Simulation summary

elementary step CH₃NH₂* + * → CH₂NH₂* + H* on Mo₃Si(110) with Si termination / rev-vdW-DF2 (remark: this method missed its lab check) / activation energy (Ea) relative to the adsorbed reactant state 1.44 eV / transition-state energy referenced to the vapour-phase reactant 0.15 eV
dissociation of adsorbed CH₃C(O)CHCCH₂ into adsorbed CH₃C(CH)O and CH₂C on the Si-terminated NiSi₂(111) surface / optB88-vdW//rev-vdW-DF2 (remark: the same calculation in rev-vdW-DF2 missed its lab check) / activation energy (Ea) relative to the adsorbed reactant state 1.41 eV / transition-state energy referenced to the vapour-phase reactant -1.41 eV